DFT results

When the transition state of the gas-phase oxidative addition MoCp(CO)(NO) + CH3OH → MoH(CH3O)Cp(CO)(NO) (singlet path) is calculated with ωB97X-D3(BJ), the magnitude of the imaginary frequency is 1276 cm-1, the C-H distance (additional bond between the two reactants) is 1.68 Å, the C-H Mayer bond order (additional bond between the two reactants) is 0.23 and the total Hirshfeld charge on the first reactant's atoms is 0.14 e.

We ran DFT (PBEsol) on PdHg [P213] (r2SCAN structure) and found that its mean Fermi velocity is 6.50 ×10⁵ m/s.

When the aqueous conversion of [Ru(NH3)(H2O)5]⁴⁺ (octahedral, triplet) to [Ru(NH3)(H2O)6]⁴⁺ (capped octahedral, singlet) (equation balanced using liquid H2O) is calculated with ωB97M-V/SMD//B3LYP-D4 with no outer waters (remark: not checked against measurements), the standard Gibbs energy change at 25 °C is 31.5 kJ/mol.

We ran r2SCAN meta-GGA on slip by 1/3[-1-123] on the (11-22) plane in Zn [P63/mmc] and found that its slip vector length is 5.575 Å.

When the gas-phase reaction Al(CH3CH(CH2)CH3)2(iPr-amd) → Al(CH3CH(CH2)CH3)(iPr-amd)(CH3) + CH3CHCH2 (iPr-amd: N,N'-diisopropylacetamidinate) is calculated with RPBE//PBE0-D3(BJ) (remark: not checked against measurements), the reaction enthalpy at 298 K is 28.1 kJ/mol.

We ran rev-vdW-DF2 on the decomposition of adsorbed Al(N(CH3)2)3Cl to adsorbed Al(N(CH3)2)2Cl and adsorbed N(CH3)2 on Al3Ta(110) with Al termination (remark: this method puts whole depositions too far uphill) and found that its reaction energy (each species adsorbed separately) is -1.00 eV.

We ran one-shot HSE06 on r2SCAN+rVV10 orbitals and geometries on a substrate-free Hf0.5Zr0.5O2 film 3 cation layers thick, cut parallel to the (111) plane of the non-polar Pbcn crystal (indices defined for lattice constants 4.9, 5.7, 5.2 Å, hafnium and zirconium occupying alternate planes, nothing adsorbed) (remark: not checked against measurements; it may have no barrier to the lower form; only metastable) and found that its surface energy (mean of both faces) is 1.28 J/m2 and its energy relative to the bulk monoclinic (P21/c) phase is 725.1 meV per cation.

We ran HSE06 on r2SCAN+rVV10 geometries on a free-standing (001) film of 6 cation layers cut from tetragonal (P42/nmc) ZrO2 (indexed on a 3.6 × 3.6 × 5.2 Å cell, at +1.5% biaxial strain, bare) (remark: not checked against measurements; it may have no barrier to the lower form; only metastable; the k-mesh can miss a band edge) and found that its electron affinity (from the bulk band edge, mean of both faces) is 3.19 eV.

We ran r2SCAN+rVV10 on F2 on α-quartz SiO2(0001) with 9.7 geminal silanols per nm² (undissociated, 0.70 molecules/nm²) (remark: this method missed its lab check; at best metastable, as a reacted form is lower in r2SCAN+rVV10) and found that its adsorption energy (negative if bound) is -0.19 eV.

We ran ωB97M-V//ωB97X-D3(BJ) on gaseous OsO3F2 (name: difluorotrioxoosmium) (remark: spin-contaminated) and found that its change in the cation's energy on relaxing from the neutral's geometry is -1.01 eV.

When NiB [Cmcm] (r2SCAN-relaxed structure, a < c < b) is calculated with LAK + Boltzmann transport with a constant mean free path (remark: the same calculation in r2SCAN missed its lab check), the apparent carrier density from the size of the mean Hall coefficient at 295 K is 4.17 ×10²² cm⁻³ and the Hall mobility at 295 K per nm of mean free path is 1.37 cm²/(V s).

When a metal with a share of the trapped electrons at interstitial H (charge -1; with two electrons trapped on metals) in In2O3 in the amorphous phase is calculated with LAK on r2SCAN geometries (remark: such values missed their lab check, which had only other elements; a learned potential made the glass; most sites may ionize in a larger cell; some sites aren't minima in HSE06; most sites include a lasting rearrangement of the glass; most sites are probably less stable than at charge +1), the size of the quadrupole coupling C_Q of ¹¹⁵In (mean over the 5 sites where it's bonded to 5 O) is 170 MHz.

When the acid dissociation [Te(OH)6] ⇌ [TeO(OH)5]⁻ + H⁺ in water is calculated with r2SCAN-D4/SMD//B3LYP-D4 with no outer waters and a literature proton hydration energy (remark: the same calculation in ωB97M-V/SMD missed its lab check; the method's mean absolute error on like measurements is 4.0 log units), the pKa at 25 °C is 8.8.

We ran r2SCAN-D4//ωB97X-D3(BJ) on gaseous AlHCl2 (name: dichlorohydridoaluminium) (remark: this method's mean absolute error is over its lab check's limit) and found that its vertical ionization energy is 11.26 eV.

We ran a collision-limit estimate on PBE0-D3(BJ) on the gas-phase reaction Ir(mmp)3 → Ir(mmp)2 + mmp (mmp: 1-methoxy-2-methyl-2-propoxo) (remark: not checked against measurements) and found that its log10 of an upper bound on the high-pressure rate constant in s⁻¹ (200 °C) is -1.0, its log10 of an upper bound on the high-pressure rate constant in s⁻¹ (300 °C) is 3.0 and its log10 of an upper bound on the high-pressure rate constant in s⁻¹ (400 °C) is 5.8.

When the first intermediate in the aqueous cleavage of the Sn-O bond of Sn(OH)3-OGa(OH)2(H2O) (a cluster model of an oxide of In, Ga, Zn or Sn, such as IGZO or ITO) by H3PO4 (3 further explicit waters, etchant at 1 mol/L, a path on which the metal first binds the new group; at this point: with the bond whole and a new group other than water on the metal) is calculated with ωB97M-V/SMD//B3LYP-D4, the Sn-O Wiberg bond order (bond to the leaving group) is 0.44, the intrinsic atomic orbital charge on the central Sn is 1.97 e and the intrinsic atomic orbital charge on the leaving O is -0.84 e.

When an O atom (bonded to 2 In and 2 Ga at 1.88 to 2.35 Å) in amorphous InGaZnO4 (cooled at 270 K/ps) (defect-free, quenched sample 6) is calculated with HSE06 on r2SCAN geometries (remark: such values missed their lab check; a learned potential made the glass), the quadrupole coupling C_Q of ¹⁷O is 3.74 MHz.

When the reaction Hf(N(CH3)2)2(NH2)* + H* → Hf(N(CH3)2)(NH2)* + HN(CH3)2* on Hf/N-terminated HfN(100) is calculated with harmonic transition-state theory on r2SCAN+rVV10//rev-vdW-DF2 (remark: the same calculation in rev-vdW-DF2 missed its lab check on barriers; the program warned about an electronic state; only an estimate, as no saddle converged), the log10 of the backward rate constant in s⁻¹ (300 °C, per site at unit coverages) is 5.5.

We ran ωB97M-V//ωB97X-D3(BJ) on the gas-phase addition WO2Cl2 + NH3 → W(NH2O)(OH)Cl2 (remark: not checked against measurements; strong spin-orbit coupling is left out) and found that its reaction enthalpy at 298 K is 253.4 kJ/mol, its Gibbs energy of reaction at 100 °C and 1 bar is 301.7 kJ/mol, its Gibbs energy of reaction at 200 °C and 1 bar is 315.0 kJ/mol, its Gibbs energy of reaction at 300 °C and 1 bar is 328.2 kJ/mol and its Gibbs energy of reaction at 400 °C and 1 bar is 341.2 kJ/mol.

When rutile-type TiO2 with 2 substitutional Y on the Ti sublattice and 1 vacancy on the O sublattice per 8-formula-unit cell (most stable of the arrangements considered, (001) epilayer, 0% equibiaxial strain, symmetry Imm2) is calculated with r2SCAN+rVV10 (remark: not checked against measurements), the theoretical band gap is 2.96 eV.

When the reaction Ru(EtCp)* + H* → Ru* + EtCpH* on Ru(0001) (EtCpH: 1-ethylcyclopentadiene) is calculated with harmonic transition-state theory on r2SCAN+rVV10//rev-vdW-DF2 (remark: the same calculation in rev-vdW-DF2 missed its lab check on barriers; the saddle has no imaginary mode on a rigid slab; the saddle is only one stage's, and another may be higher; DFT didn't follow the whole path), the log10 of the forward rate constant in s⁻¹ (200 °C, per site at unit coverages) is -7.0, the log10 of the forward rate constant in s⁻¹ (300 °C, per site at unit coverages) is -3.8, the log10 of the forward rate constant in s⁻¹ (400 °C, per site at unit coverages) is -1.6 and the log10 of the backward rate constant in s⁻¹ (300 °C, per site at unit coverages) is 4.4.

When SiCl2(CH3)2* on Cu(111) is calculated with detailed balance with unit sticking on optB88-vdW//rev-vdW-DF2 (remark: the same calculation in rev-vdW-DF2 missed its lab check on binding energies), the log10 of the desorption rate constant in s⁻¹ (200 °C) is 10.8, the log10 of the desorption rate constant in s⁻¹ (300 °C) is 11.6 and the log10 of the desorption rate constant in s⁻¹ (400 °C) is 12.2.

We ran ωB97M-V/SMD//B3LYP-D4 on Si-Sn bond breaking by H2O in the water-solvated Si(OH)3-SnH3 cluster model of SiGeSn (associative pathway in pure water, 3 extra explicit H2O) (remark: this method missed its lab check) and found that its Gibbs energy of the reactant complex relative to the separated reactants (25 °C) is 10.4 kJ/mol, its Gibbs energy of the first transition state relative to the separated reactants (Si-O forms, 25 °C) is 54.1 kJ/mol, its Gibbs energy of the first intermediate relative to the separated reactants (adduct, 25 °C) is 48.8 kJ/mol, its Gibbs energy of the second transition state relative to the separated reactants (Si-Sn breaks, 25 °C) is 59.0 kJ/mol, its Gibbs energy of the second intermediate relative to the separated reactants (with the bond broken and a new group on the center, 25 °C) is 32.6 kJ/mol and its Gibbs energy of the third transition state relative to the separated reactants (Si-O forms, 25 °C) is 49.5 kJ/mol.

We ran r2SCAN + Landauer transport on C at the Σ11 (113)[1-10] STGB in fcc Ir (solute in interstitial positions, 1.17 per nm² of boundary area) (remark: this method missed its lab check on pure metals' clean boundaries; may not be converged) and found that its specific resistance added to the clean boundary's is 0.021 fΩ m², its specific resistance is 0.307 fΩ m², its mean electron reflection probability is 38.5 % and its Landauer conductance per area is 1.253 ×10¹⁵ S/m².

We ran HISS on vacant O site near the boundary between non-crystalline Al2O3 and non-crystalline InGa3Zn2O8 (5.2 Å into the amorphous Al2O3 from interface 1, total charge +1, reaction: H in the O vacancy → the vacancy + H on a nearby anion) (remark: one path at one site in one model; not checked against measurements) and found that its forward barrier is 2.67 eV, its reverse barrier is 0.13 eV and its reaction energy (final less initial state) is 2.54 eV.

We ran HISS on interstitial O in amorphous In-Ga oxide (In:Ga = 3:1) (at a site where it rests at charge 0 as a peroxide ion, with O bonded to Ga at 1.90 Å, In at 2.24 Å, In at 2.45 Å, and O bonded to In at 2.18 Å, In at 2.28 Å) (remark: a learned potential made the glass; not checked against measurements, and a related check on crystals missed; a single hole may be bound too weakly; one site in one model) and found that its effective correlation energy U is -1.47 eV.

When an α-In2Se3-type In2S3 monolayer (at +1% biaxial strain, in a form with sixfold metals and the middle anion centred (AbCaB), on the polar form's lattice) is calculated with DFT-LDA (remark: not checked against measurements), the energy relative to the polar form is 26.96 meV per 5-atom cell.

We ran r2SCAN+rVV10 on MoCl5 adsorbed on a full inhibitor layer of butylphosphonic acid (bound by BuPO3H2 + OH* → PC4H10O3* + H2O; 5.4 per nm²) on non-crystalline Al2O3 with 7.2 surface OH groups per square nanometer (slab cell with a surface area of 1.11 nm²) (remark: one patch of a glass that a learned potential made; the reference layer relaxed to a lower form; the slab has a lower form) and found that its shortest distance from the molecule's Cl to an inhibitor's O is 2.98 Å, its height of the precursor's Mo above the undisturbed layer's top heavy atom is 0.3 Å and its net Bader charge of the adsorbed molecule is -0.01 e.

When the ionizing electron–W(C6H6)(CO)2 collision in the gas phase that yields the W(CO)2 cation, a neutral C6H6 fragment and 2 free electrons is calculated with r2SCAN-D4//ωB97X-D3(BJ) (remark: not checked against measurements; a ground state's spin is unsure), the thermochemical threshold energy at 0 K is 10.91 eV.

We ran a collision-limit estimate on ωB97M-V//PBE0-D3(BJ) on the gas-phase reaction PMe2(SH) → PMe2 + SH (remark: not checked against measurements) and found that its log10 of an upper bound on the high-pressure rate constant in s⁻¹ (200 °C) is -14.9, its log10 of an upper bound on the high-pressure rate constant in s⁻¹ (300 °C) is -9.2 and its log10 of an upper bound on the high-pressure rate constant in s⁻¹ (400 °C) is -5.2.

When the reaction Si-CH3 + H2O → Si-OH + CH4 of one molecule with one Si-CH3 bond in organosilicate glass (SiCOH) with one methyl group to three Si (modelled as Si30C10O55H30) (at one 1.83 Å bond picked for a low transition state, with the attacked Si bonded to 3 O and 1 C, and the leaving C to 3 H and 1 Si at angles of 110°, 111° and 112° to the bond, with the molecule beside it, before it reacts) is calculated with r2SCAN+rVV10 (remark: the glass is a bond-switching model), the distance from the attacked Si to the leaving C is 1.85 Å, the distance from the attacked Si to the molecule's O is 2.45 Å, the distance from the molecule's O to the transferred H is 0.97 Å and the distance from the leaving C to the transferred H is 2.73 Å.

We ran PBEsol ΔSCF on r2SCAN+rVV10 geometries on θ-TaN(0001), with a full layer of NH in the places of the next N (remark: its lab check passed, but had no case like this; an idealized termination) and found that its core-level N 1s binding energy (interior line, in the bulk, from the Fermi level, calibrated to one measured line) is 398.23 eV.